Simulation summary

r2SCAN+rVV10 shifted to the HSE06 gap run on NaBi2Cl7 (P-1) finished: long-wavelength index of refraction = 2.04, optical dielectric constant = 4.15, refractive index at 589 nm = 2.11, zero-frequency electronic birefringence Δn(0) = 0.025, Δn at 589 nm = 0.029, constringence = 19
r2SCAN+rVV10 shifted to the HSE06 gap run on Rb5CuO2Te (P4/mmm) finished: long-wavelength index of refraction = 1.80, optical dielectric constant = 3.25, refractive index at 589 nm = 1.88, zero-frequency electronic birefringence Δn(0) = 0.037, Δn at 589 nm = 0.054, threshold energy for direct absorption of 1 per micrometer = 2.72 eV
r2SCAN shifted to the HSE06 gap run on MgZnS2 (P-4m2) finished: long-wavelength index of refraction = 2.12, optical dielectric constant = 4.50, refractive index at 589 nm = 2.19, zero-frequency electronic birefringence Δn(0) = 0.013, Δn at 589 nm = 0.015, constringence = 22
r2SCAN+rVV10 shifted to the HSE06 gap run on Cs5P2Br2 (Cmce) finished: long-wavelength index of refraction = 2.01, optical dielectric constant = 4.05, refractive index at 589 nm = 2.23, zero-frequency electronic birefringence Δn(0) = 0.157, Δn at 589 nm = 0.313, threshold energy for direct absorption of 1 per micrometer = 2.33 eV
r2SCAN shifted to the HSE06 gap run on RbAcCuO3 (C2/m) finished: long-wavelength index of refraction = 2.11, optical dielectric constant = 4.47, refractive index at 589 nm = 2.28, zero-frequency electronic birefringence Δn(0) = 0.658, Δn at 589 nm = 0.986, threshold energy for direct absorption of 1 per micrometer = 3.27 eV
r2SCAN shifted to the HSE06 gap run on BaIn2As2O7 (R32) finished: long-wavelength index of refraction = 1.75, optical dielectric constant = 3.06, refractive index at 589 nm = 1.79, zero-frequency electronic birefringence Δn(0) = 0.052, Δn at 589 nm = 0.060, constringence = 27
r2SCAN+rVV10 shifted to the HSE06 gap run on KNa2Mg2H7 (I4/mmm) finished: long-wavelength index of refraction = 1.75, optical dielectric constant = 3.05, refractive index at 589 nm = 1.79, zero-frequency electronic birefringence Δn(0) = 0.009, Δn at 589 nm = 0.010, constringence = 23
r2SCAN shifted to the HSE06 gap + SOC run on Rb3Ca2PbF9 (P-3m1) finished: long-wavelength index of refraction = 1.51, optical dielectric constant = 2.29, refractive index at 589 nm = 1.53, zero-frequency electronic birefringence Δn(0) = 0.001, Δn at 589 nm = 0.000, constringence = 49
r2SCAN+rVV10 shifted to the HSE06 gap run on K3Ho3NpS8 (R-3m) finished: long-wavelength index of refraction = 2.09, optical dielectric constant = 4.36, refractive index at 589 nm = 2.17, zero-frequency electronic birefringence Δn(0) = 0.141, Δn at 589 nm = 0.172, constringence = 19
r2SCAN shifted to the HSE06 gap run on Cs2Ga3(As3O10)(AsO4)2 (C2/c) finished: long-wavelength index of refraction = 1.69, optical dielectric constant = 2.86, refractive index at 589 nm = 1.71, zero-frequency electronic birefringence Δn(0) = 0.028, Δn at 589 nm = 0.029, constringence = 49
r2SCAN+rVV10 shifted to the HSE06 gap run on C9H5N3S (P-1) finished: long-wavelength index of refraction = 2.00, optical dielectric constant = 3.98, refractive index at 589 nm = 2.11, zero-frequency electronic birefringence Δn(0) = 0.771, Δn at 589 nm = 0.947, constringence = 10
r2SCAN+rVV10 shifted to the HSE06 gap run on Sr2SnTe2S2 (P21/m) finished: long-wavelength index of refraction = 2.66, optical dielectric constant = 7.09, refractive index at 589 nm = 3.41, zero-frequency electronic birefringence Δn(0) = 0.506, Δn at 589 nm = 1.977, threshold energy for direct absorption of 1 per micrometer = 1.63 eV
r2SCAN+U+rVV10 shifted to the HSE06 gap run on KFe2PdCl8 (C2/m) finished: long-wavelength index of refraction = 2.06, optical dielectric constant = 4.26, zero-frequency electronic birefringence Δn(0) = 0.378, Δn at 589 nm = 2.051, threshold energy for direct absorption of 1 per micrometer = 1.70 eV, theoretical blueshift of the absorption onset from the bandgap = 0.04 eV
r2SCAN+U+rVV10 shifted to the HSE06 gap run on Cs3RbCo2Br8 (P-3m1) finished: long-wavelength index of refraction = 1.67, optical dielectric constant = 2.81, refractive index at 589 nm = 1.70, zero-frequency electronic birefringence Δn(0) = 0.042, Δn at 589 nm = 0.047, constringence = 33
r2SCAN+U shifted to the HSE06 gap run on PbCrF4 (I4/mcm) finished: long-wavelength index of refraction = 1.70, optical dielectric constant = 2.88, refractive index at 589 nm = 1.72, zero-frequency electronic birefringence Δn(0) = 0.003, Δn at 589 nm = 0.003, constringence = 38
r2SCAN+U shifted to the HSE06 gap run on BaCoSbO5 (C2/c) finished: long-wavelength index of refraction = 1.99, optical dielectric constant = 3.96, refractive index at 589 nm = 2.07, zero-frequency electronic birefringence Δn(0) = 0.134, Δn at 589 nm = 0.163, constringence = 14
r2SCAN shifted to the HSE06 gap run on Sr4Al6CrO16 (I-4m2) finished: long-wavelength index of refraction = 1.65, optical dielectric constant = 2.72, refractive index at 589 nm = 1.68, zero-frequency electronic birefringence Δn(0) = 0.003, Δn at 589 nm = 0.003, constringence = 33
r2SCAN shifted to the HSE06 gap run on RbVO2(SeO4)·3H2O (P21) finished: long-wavelength index of refraction = 1.69, optical dielectric constant = 2.86, refractive index at 589 nm = 1.72, zero-frequency electronic birefringence Δn(0) = 0.116, Δn at 589 nm = 0.125, constringence = 35
r2SCAN+rVV10 shifted to the HSE06 gap run on NaCrP2Se6 (C2) finished: long-wavelength index of refraction = 2.69, optical dielectric constant = 7.26, refractive index at 589 nm = 3.09, zero-frequency electronic birefringence Δn(0) = 0.387, Δn at 589 nm = 0.514, threshold energy for direct absorption of 1 per micrometer = 2.08 eV
r2SCAN+U shifted to the HSE06 gap run on PbZnNiO4 (Imma) finished: long-wavelength index of refraction = 2.17, optical dielectric constant = 4.72, refractive index at 589 nm = 2.30, zero-frequency electronic birefringence Δn(0) = 0.090, Δn at 589 nm = 0.084, threshold energy for direct absorption of 1 per micrometer = 2.53 eV
r2SCAN shifted to the HSE06 gap + SOC run on SrCaTe2 (P4/mmm) finished: long-wavelength index of refraction = 2.38, optical dielectric constant = 5.67, refractive index at 589 nm = 2.57, zero-frequency electronic birefringence Δn(0) = 0.001, Δn at 589 nm = 0.001, threshold energy for direct absorption of 1 per micrometer = 2.97 eV
r2SCAN+rVV10 shifted to the HSE06 gap run on CdGaCl5 (C2/c) finished: long-wavelength index of refraction = 1.77, optical dielectric constant = 3.12, refractive index at 589 nm = 1.80, zero-frequency electronic birefringence Δn(0) = 0.045, Δn at 589 nm = 0.049, constringence = 33
r2SCAN shifted to the HSE06 gap run on CsBa2Cr2H11 (I4/mmm) finished: long-wavelength index of refraction = 1.80, optical dielectric constant = 3.25, refractive index at 589 nm = 1.84, zero-frequency electronic birefringence Δn(0) = 0.006, Δn at 589 nm = 0.004, constringence = 27
r2SCAN+rVV10 shifted to the HSE06 gap run on Au(AsF6)F (P21/c) finished: long-wavelength index of refraction = 1.64, optical dielectric constant = 2.69, refractive index at 589 nm = 1.75, zero-frequency electronic birefringence Δn(0) = 0.368, Δn at 589 nm = 0.607, threshold energy for direct absorption of 1 per micrometer = 2.88 eV
r2SCAN shifted to the HSE06 gap run on Ca2GaNbO6 (C2/m) finished: long-wavelength index of refraction = 2.05, optical dielectric constant = 4.22, refractive index at 589 nm = 2.10, zero-frequency electronic birefringence Δn(0) = 0.021, Δn at 589 nm = 0.021, constringence = 31
r2SCAN shifted to the HSE06 gap run on Na2SrPuO4 (P2/m) finished: long-wavelength index of refraction = 1.84, optical dielectric constant = 3.37, refractive index at 589 nm = 1.87, zero-frequency electronic birefringence Δn(0) = 0.166, Δn at 589 nm = 0.183, constringence = 32
r2SCAN shifted to the HSE06 gap run on Rb2IrH7 (C2/c) finished: long-wavelength index of refraction = 1.72, optical dielectric constant = 2.94, refractive index at 589 nm = 1.75, zero-frequency electronic birefringence Δn(0) = 0.022, Δn at 589 nm = 0.028, constringence = 33
r2SCAN+rVV10 shifted to the HSE06 gap run on CsLiCeCl6 (P-31c) finished: long-wavelength index of refraction = 1.70, optical dielectric constant = 2.90, refractive index at 589 nm = 1.76, zero-frequency electronic birefringence Δn(0) = 0.019, Δn at 589 nm = 0.027, constringence = 14
r2SCAN+rVV10 shifted to the HSE06 gap run on C15H11ClN2O3 (P-1) finished: long-wavelength index of refraction = 1.73, optical dielectric constant = 2.99, refractive index at 589 nm = 1.77, zero-frequency electronic birefringence Δn(0) = 0.286, Δn at 589 nm = 0.325, constringence = 26
r2SCAN shifted to the HSE06 gap run on Na2Cu2ThSe4 (C2/m) finished: long-wavelength index of refraction = 2.56, optical dielectric constant = 6.53, refractive index at 589 nm = 2.87, zero-frequency electronic birefringence Δn(0) = 0.181, Δn at 589 nm = 0.285, threshold energy for direct absorption of 1 per micrometer = 2.14 eV
r2SCAN shifted to the HSE06 gap run on Rb2NaMg2H7 (I4/mmm) finished: long-wavelength index of refraction = 1.75, optical dielectric constant = 3.06, refractive index at 589 nm = 1.80, zero-frequency electronic birefringence Δn(0) = 0.009, Δn at 589 nm = 0.009, constringence = 22
r2SCAN+U+rVV10 shifted to the HSE06 gap run on TlWH2Cl8 (P-1) finished: long-wavelength index of refraction = 2.12, optical dielectric constant = 4.48, refractive index at 589 nm = 2.31, zero-frequency electronic birefringence Δn(0) = 0.174, Δn at 589 nm = 0.258, threshold energy for direct absorption of 1 per micrometer = 1.44 eV